Calculated properties

Hg3Zn2Se2Te3 (space group Imm2) by AM05 (remark: doubtful: it includes the strain energy of another functional's geometry) => ΔEf -0.30 eV atom⁻¹
double perovskite Cs2KAgF6 by SevenNet-0 (machine-learned potential) => ΔEf -2.12 eV atom⁻¹
monoclinic Ge4H8N2S2 (space group C2/c) by LDA (remark: doubtful: it includes the strain energy of another functional's geometry) => ΔEf -0.01 eV atom⁻¹
MnFe6Ni7 (space group P4/mmm) by PET-OMat-S (machine-learned potential) => ΔEf -0.05 eV atom⁻¹
tetragonal Fe7Ge (space group I4/mmm) by PBEsol => ΔEf -0.08 eV atom⁻¹
AuAg2Sn4 (space group C2/m) by PBEsol+D3(BJ) (remark: doubtful: it includes the strain energy of another functional's geometry) => ΔEf -0.10 eV atom⁻¹
orthorhombic ScBi2Sb (space group Cmc2_1) by PBEsol => ΔEf -0.36 eV atom⁻¹
Ni2NbGe2 (space group I4/mmm) by PBEsol => ΔEf -0.32 eV atom⁻¹